DFT results

| Formula | System | Functional | Remark | Core-level Si 2p binding-energy shift (relative to the same atom without the defect) [eV] |
|---|---|---|---|---|
| N-incorporated SiO₂ on the polar surfaces of 4H-SiC | Si atom (bonded to 4 C at 1.86 to 1.95 Å; 2.5 Å from the defect's centre; 0.7 Å into the 4H-SiC from the interface at the Si face (0001) of 4H-SiC) at interstitial H (charge 0; spin moment 1 μB; 1.1 Å into the amorphous SiO2 from the interface at the Si face (0001) of 4H-SiC) in a stack | r2SCAN ΔSCF on HSE06 geometries | atoms' shifts narrowly missed their lab check; one small model of the interface; the mean of any spin-split line; the frozen core made Si's shifts 12% too large in test molecules | -0.07 |